Calculations on GdY3V4O16 (C222) with r²SCAN yield an effective mass of holes in the b direction of 3.6 m_e, a m*<sub>h</sub>,∥c of 4.1 m_e and a m<sub>h</sub>* along a of 7.3 m_e.

With r²SCAN, we obtain for PmCmV2O8 (I-4m2) an ab-plane hole mass of 23 m_e and a m*<sub>h</sub>,∥c of 5.1 m_e.

Calculations on Cs2PdCl4 (P4/mmm) with r2SCAN+rVV10 yield an ab-plane hole mass of 24 m_e and a m*<sub>h</sub>,∥c of 9.2 m_e.

With r2SCAN+rVV10, we obtain for Au<sub>2</sub>O<sub>7</sub>Se<sub>2</sub> (Pba2, orthorhombic) a m<sub>h</sub>* along a of 19 m_e and a m*<sub>h</sub>,∥c of 39 m_e.

With r²SCAN, we obtain for Ca3ThZr2N6 (C2/m) a hole eff. mass (3° from bc-plane normal) of 0.79 m_e, a hole effective mass at 3° from the c axis of 0.96 m_e and an effective mass of holes in the b direction of 1.5 m_e.

Calculations on NpLaN<sub>2</sub>Te (Cmcm, orthorhombic) with r²SCAN yield an effective mass of holes in the b direction of 1.5 m_e, a m*<sub>h</sub>,∥c of 2.2 m_e and a m<sub>h</sub>* along a of 2.4 m_e.

With r2SCAN+rVV10, we obtain for HoDy<sub>3</sub>Cs<sub>4</sub>Se<sub>8</sub> (R-3m, rhombohedral) an ab-plane hole mass of 0.51 m_e and a m*<sub>h</sub>,∥c of 3.9 m_e.

With r2SCAN+rVV10, we obtain for Bi<sub>2</sub>TbTl<sub>3</sub>S<sub>6</sub> (C2/m, monoclinic) a hole effective mass at 5° from the c axis of 0.64 m_e, a hole eff. mass (5° from bc-plane normal) of 0.97 m_e and an effective mass of holes in the b direction of 1.1 m_e.